Computed values

Task: estimate the PBEsol result for Ca2Pd (I4/mmm).
Answer: bulk modulus B0 32 GPa

Task: estimate the PBEsol result for monoclinic Ag3TaS2Te2 (C2, no. 5).
Answer: bulk modulus B0 40 GPa

Task: estimate the optB88-vdW result for AgTlSnCl6 (P312).
Answer: bulk modulus B0 19 GPa

Q: What does PET-OMat-S (machine-learned potential) give for tetragonal Li2CoSnS4 (I-42m, no. 121)?
A: The bulk modulus B0 is 46 GPa.

Task: estimate the PBEsol result for ScIn2AlN4 (R3m).
Answer: bulk modulus B0 204 GPa

Q: What does PET-OMat-S (machine-learned potential) give for tetragonal NbRuNiAl (I-4m2, no. 119)?
A: The bulk modulus B0 is 196 GPa.

Q: What does MACE-MPA-0 (machine-learned potential) give for cubic CrGe4 (Im-3m, no. 229)?
A: The bulk modulus B0 is 82 GPa.

Q: What does PET-OMAD-S (machine-learned potential) give for monoclinic aluminum niobate?
A: The bulk modulus B0 is 179 GPa.

Task: estimate the PET-OMat-S (machine-learned potential) result for trigonal NiCo2Ge2 (P3m1, no. 156).
Answer: bulk modulus B0 166 GPa

Task: estimate the PBEsol result for tetragonal Ca2ScTaO6 (P4/mmm, no. 123).
Answer: bulk modulus B0 167 GPa

Task: estimate the PET-MAD-S 1.6 (machine-learned potential) result for ZnSiN2 (I-42d).
Answer: bulk modulus B0 205 GPa

Q: What does PBEsol give for orthorhombic Fr2CuAgTiTe4 (C222, no. 21)?
A: The bulk modulus B0 is 24 GPa.

Q: What does PBEsol give for tetragonal In2Al2AsSb3 (P-4m2, no. 115)?
A: The bulk modulus B0 is 51 GPa.

Q: What does r²SCAN give for cubic LuAl (Pm-3m, no. 221)?
A: The bulk modulus B0 is 72 GPa.

Q: What does PBEsol give for Sc5Ga3N8 (Pmmm)?
A: The bulk modulus B0 is 208 GPa.

Q: What does PBEsol give for rhombohedral ZnInF6 (R-3, no. 148)?
A: The bulk modulus B0 is 17 GPa.

Q: What does PBEsol give for monoclinic Tl2SnHg2Te4 (C2/m, no. 12)?
A: The bulk modulus B0 is 27 GPa.

Q: What does rVV10 give for W4S2TeSe5 (Cm) (remark: doubtful: it relaxed to a cell whose proportions differ from the given one's by over 8%)?
A: The bulk modulus B0 is 51 GPa.

Q: What does PBEsol give for cubic SrLaFe2O6 (Fm-3m, no. 225)?
A: The bulk modulus B0 is 183 GPa.

Q: What does PET-OMat-S (machine-learned potential) give for LaSc2Ga2 (I4/mmm)?
A: The bulk modulus B0 is 61 GPa.

Q: What does PBEsol give for tetragonal Ti2Ta2Ru (I4/mmm, no. 139)?
A: The bulk modulus B0 is 189 GPa.

Task: estimate the PBEsol result for tetragonal RhCo5 (P4/mmm, no. 123).
Answer: bulk modulus B0 239 GPa

Task: estimate the SevenNet-l3i5 (machine-learned potential) result for monoclinic CdTa2O6 (cadmium metatantalate) (C2/m, no. 12).
Answer: bulk modulus B0 103 GPa

Q: What does PET-MAD-S 1.6 (machine-learned potential) give for orthorhombic TiMo2Pt (Ama2, no. 40)?
A: The bulk modulus B0 is 210 GPa.